DFT-LDA gives the neutral Sn<sub>Zn</sub> defect (next to 2 Sn and 2 Zn) in Sr<sub>2</sub>Zn<sub>5</sub>Sn<sub>3</sub> [No. 99] (30 atoms/cell) a mean density of states in a window of roughly ±0.4 eV centred on E<sub>F</sub> of 0.278 states/eV per atom. r2SCAN+SOC gives the Ir<sub>Ga</sub> defect in V<sub>2</sub>GaC [No. 194] (doped with 25% iridium) a mean density of states in a window of roughly ±0.4 eV centred on E<sub>F</sub> of 0.533 states/eV per atom.